Be2CdZn2Se5 (I-4m2) | LAK | calculated band gap Eg: 2.50 eV
ZrMn2Zn3 (P4/mmm), -3% biaxial strain in the (001) plane | N12 | net magnetic moment μ: 0.00 μ_B/atom
HfAu₂ (I4/mmm), at 3 GPa | LDA | density of states within about 0.2 eV of the Fermi energy: 0.491 states/eV per atom | average vF: 3.033 10⁵ m/s
Mn₃CoGa₄ (P4/mmm) | PBEsol | enthalpy of formation: -0.19 eV/atom
hcp ruthenium (P6₃/mmc) | GFN1-xTB (tight binding) (remark: without LO-TO splitting) | highest phonon wavenumber at q = 0 (without LO–TO splitting): 197 cm-1
GeSn₂Zn₃O₆ (P4mm) | LDA | conduction-band effective mass: 0.61 m_0
Ca₂ScAgS₄ (P2/m), +2.4% uniaxial strain along [100], other dimensions held | HSE06 (remark: doubtful) | conduction-band effective mass: 0.57 m_0
Mo₂WRu₄Co (C2/m), at 10 GPa | PBEsol | density of states within about 0.2 eV of the Fermi energy: 0.833 states/eV per atom
PtHgF₆ (R3̄), +1.6% uniaxial strain along [0001] | DD-RSH-CAM | calculated minimum direct band gap: 6.091 eV
Sr₄SiGeO₈ (Cmmm) | r²SCAN | a-axis length: 5.334 Å | b lattice parameter: 12.33 Å | c-axis lattice parameter: 5.334 Å | crystal density: 5.485 g/cm^3 | nearest-neighbor distance averaged over all atoms: 2.040 Å
Ca₂Al₂S₅ (P3̄m1) | PET-MAD-S 1.6+D3(BJ) (machine-learned potential) (remark: without LO-TO splitting) | highest phonon wavenumber at q = 0 (without LO–TO splitting): 593 cm-1
CsKPdSi₂ (P3m1), on the lattice of CsRbPdSi2 | r²SCAN | elastic constant C33: 153.1 GPa | elastic constant C44: 1.47 GPa | Poisson's ratio (Hill): 0.300
YZn₂Al (P6₃/mmc) | PET-MAD-S 1.6 (machine-learned potential) | enthalpy of formation: -0.44 eV/atom
RbLaS2 (R-3m) | PET-OMAD-S (machine-learned potential) | elastic constant C44: 20.52 GPa | Poisson's ratio (Hill): 0.267 | polycrystalline longitudinal elastic wave velocity vl: 3.752 km/s | transverse sound velocity vt of the polycrystalline aggregate: 2.114 km/s | Debye temperature from elastic wave velocities: 226.1 K
AsAuF₆ (Fm3̄m) | r²SCAN | volume per atom: 18.6 Å³/atom
AuSb₃O₆ (P2/m), at 15 GPa | TASK | calculated band gap Eg: 0.75 eV
InNiF₆ (R3̄), spins ferromagnetic | PBEsol | a-axis length: 5.056 Å | c-axis lattice parameter: 13.63 Å | crystal density: 4.745 g/cm^3 | nearest-neighbor distance averaged over all atoms: 1.891 Å
Sc2InAlN4 (Cm) | PBEsol | harmonic mean of the directional hole effective masses: 0.519 m_0 | G_VRH: 133.5 GPa | E_Hill: 330.1 GPa | Poisson's ratio (Hill): 0.236 | polycrystalline longitudinal elastic wave velocity vl: 8.381 km/s
cubic hafnium(IV) nitride (I4̄3d), +1.2% uniaxial strain along [111] | r²SCAN | harmonic mean of the directional hole effective masses: 0.548 m_0 | strain energy: 1.209 meV per atom | uniaxial stress (tension positive): 2.955 GPa
VGa₂ (P6₂22) | HSE06 | density of states within about 0.2 eV of the Fermi energy: 0.440 states/eV per atom
LiBaYICl₅ (P1) | PET-OMat-S (machine-learned potential) | K0: 21 GPa
magnesium metaborate (I4/m) | PBEsol | total (electronic + ionic) dielectric constant: 7.6
ZrOTe (P6₃mc) | TM | power reflection coefficient at 589 nm: 39.59 % | index of refraction n for 589 nm light: 3.706 | extinction coefficient at 589 nm: 1.546 | index of refraction n for 193 nm light: 1.836 | extinction coefficient at 193 nm: 2.111
MnCoPd2Fe8 (I4mm) | r²SCAN | density of states within about 0.4 eV of the Fermi energy: 0.600 states/eV per atom | spin polarization near EF: -56.52 % | highest spin moment of any atom: 3.874 Bohr magnetons